| Formula | Theory | Remark | Thermochemical threshold at 0 K [eV] |
|---|---|---|---|
| the gas-phase dissociative electron attachment e⁻ + Si(SiMe3)F3 → Si(SiMe3)F2 + F⁻ | r2SCAN-D4//ωB97X-D3(BJ) | not checked against measurements | 3.41 |